Simulation summary

We ran r²SCAN+rVV10 on CoFeSe4 (#10) and found that its states at the Fermi level is 0.46 per eV per atom. When Fe12Sc (#139) is calculated with r²SCAN, the states at the Fermi level is 0.48 per eV per atom. We ran r²SCAN on ordered YMg0.5Zn3.5 (#115) and found that its states at the Fermi level is 0.53 per eV per atom. We ran r²SCAN on La4RhPd3 (Pmm2) and found that its states at the Fermi level is 0.64 per eV per atom. We ran r²SCAN on B2GeNi6 (#71) and found that its states at the Fermi level is 0.55 per eV per atom. When La2NiPt3Zn4 (P-4m2) is calculated with r²SCAN, the states at the Fermi level is 0.42 per eV per atom. When La3Si3Zn2 (#63) is calculated with r²SCAN, the states at the Fermi level is 0.69 per eV per atom. We ran r²SCAN on Nb4AuC2O (P-6m2) and found that its states at the Fermi level is 0.38 per eV per atom. We ran r²SCAN on Au17La2 (#166) and found that its states at the Fermi level is 0.40 per eV per atom. When Au5InMg6 (#71) is calculated with r²SCAN, the states at the Fermi level is 0.29 per eV per atom. We ran r²SCAN on BaGa3Ru2 (#63) and found that its states at the Fermi level is 0.54 per eV per atom. When Fe6GaN2Ni (#225) is calculated with r²SCAN, the states at the Fermi level is 0.92 per eV per atom. We ran r²SCAN on GaLaSn (#156) and found that its states at the Fermi level is 0.038 per eV per atom. We ran r²SCAN on LaIn2S4 (Cmcm) and found that its states at the Fermi level is 0.24 per eV per atom. When Cu2Ga2PdPtTi2 (#115) is calculated with r²SCAN, the states at the Fermi level is 0.40 per eV per atom. When CoGaMnRu (#216) is calculated with r²SCAN, the states at the Fermi level is 0.43 per eV per atom.